DFT results

Formula, Space group, Theory, Result
InB3N4, Amm2, r2SCAN, calculated bandgap 0.98 eV
YGe2, P6/mmm, r2SCAN, atomic volume 21.6 Å³ per atom